Simulation summary

formula; theory; remark; W vacancy formation energy [eV]; formation energy of the W self-interstitial atom (SIA) [eV]
W self-diffusion along the Σ3 (110) twist grain boundary in bcc W; RPBE; the same calculation in r2SCAN missed its lab check; 2.85; 8.32